Simulation summary

Q: What does hybrid DFT (HSE06) give for an O vacancy close to the o-Hf0.5Zr0.5O2(100)/a-Al2O3 heterointerface (0.0 Å into the a-Al2O3 from interface 1) (remark: one site in one model; shallow levels aren't counted; a lower structure may be missing)?
A: The stable charge state with the Fermi level at the VBM of orthorhombic Hf0.5Zr0.5O2 is 2 e and the stable charge state with the Fermi level at the CBM of orthorhombic Hf0.5Zr0.5O2 is -1 e.